Q: What does HSE06 on r2SCAN geometries give for a Ga atom (bonded to 4 O; 2.64 Å from the defect) at interstitial H (charge -1; as H on metal; nearest metals Ga at 1.6 Å, Ga at 2.6 Å, In at 2.7 Å, Zn at 2.9 Å and Ga at 3.0 Å) in amorphous InGaZnO4 (remark: such values missed their lab check; a learned potential made the glass; usually not the lowest form at this charge; the sign means little, as η is near 1)?
A: The gallium-71 quadrupolar coupling C_Q is -19.6 MHz.